Calculated properties

| crystal | symmetry | method | E_form [eV atom⁻¹] |
|---|---|---|---|
| Y3Sc2InN6 | P3m1 | PBE | -1.4 |
| Ti2NbVSi4 | Pmmm | PBE | -0.4 |